Simulation summary

When Cl incorporated on the Sb sublattice in AlSb (charge-neutral defect, Cl relaxed from the lattice site to an interstitial-like position next to a vacancy) is calculated with PBEsol, the d(Cl–Al) for the 2 closest Al neighboring Cl or its starting site is 2.40 Å and the distance r(Cl–Al) to the 3rd–4th nearest Al (counting atoms neighbouring Cl or its initial position) is 3.16 Å.